First-principles data

DFT-PBEsol gives PbSc3Te6 [C2/m] a room-temperature resistivity of 50.4 μΩ·cm.
DFT-r2SCAN predicts that N₃Zr₄ [#194] has a room-temperature resistivity of 54.1 μΩ·cm.